| Compound | Space group | System | Theory | RPBE Ead(COOH) [eV] | RPBE Ead(HCOO) [eV] | E_ads(COOH) − E_ads(HCOO) (RPBE) [eV] |
|---|---|---|---|---|---|---|
| cubic Ni₃ZnN(100) surface | No. 221 | - | RPBE | -1.01 | -1.74 | 0.73 |
| Co4BeGeB2 | I4/mcm | (001) surface, slab: large | RPBE | -0.53 | -0.77 | 0.24 |